First-principles data

DFT-r2SCAN predicts that NbTc2Ge in Fm-3m has a calculated band gap of 0.00 eV.